Simulation summary

DFT-r2SCAN run on Mn in fcc Cu at the Σ = 11 symmetric tilt boundary, GB plane (332), rotation axis [1-10], substituting on the most open Cu site, one solute atom per 1.20 nm² (remark: this method missed its lab check) finished: solute binding energy relative to a substitutional site in bulk Cu, negative if bound = -0.25 eV